Calculated properties

Au3AgCu2 in P4/mmm was studied in PET-OMAD-S (machine-learned potential), where its ΔEf equals -0.06 eV/atom. Within revTPSS, Ta₃Au in Cmmm is found to have a calculated band-gap energy of 0.00 eV. Measurements on Ta3Au (A15, Pm-3n) find a band gap of 0 eV (a metal, no gap). Within HSE06, NaCd₂GaSe₄ in Pmn2₁ is found to have an atomic volume of 28.2 Å^3/atom. NiPtSn₂ in P-3m1 was studied in HSE06, where its ΔEf equals -0.52 eV/atom. BaCdOSe in P6₃mc was studied in r²SCAN+rVV10, where its calculated lowest direct bandgap equals 2.105 eV. Within PBEsol, ordered RuRh₂In₂.₅Ga₀.₅ in I4mm ([110] axis strained uniaxially by +3%) is found to have a frequency of the lowest Γ-point optical mode (negative values denote imaginary frequencies) of 64.18 1/cm. Within BEEF-vdW, CrAlH₆ in R-3 is found to have a magnetic moment of 0.38 Bohr magnetons per atom. InAlSe₃ in Cc was studied in PBEsol, where its frequency of the lowest Γ-point optical mode (negative values denote imaginary frequencies) equals 44.71 1/cm. Within SCAN, Mo2WAl9 in Fmmm is found to have an atomic volume of 14.8 Å^3/atom. Nb₃Ni₂ in I4/mmm was studied in r2SCAN, where its frequency of the lowest Γ-point optical mode (negative values denote imaginary frequencies) equals 98.03 1/cm. ordered K₂Se₀.₅S₂.₅ in Cm was studied in PBEsol, where its polycrystalline transverse sound velocity equals 2.170 km s⁻¹ and its Debye temperature ΘD from the average sound velocity equals 240.9 K. Li2TlSbO4 in I-42m (on the lattice of Li2TlAsO4) was studied in r²SCAN+D4, where its frequency of the lowest Γ-point optical mode (negative values denote imaginary frequencies) equals 62.75 1/cm, its average ε∞ equals 4.662, its long-wavelength refractive index n∞ averaged over polarisation directions equals 2.159 and its birefringence (ne − no) equals -0.018.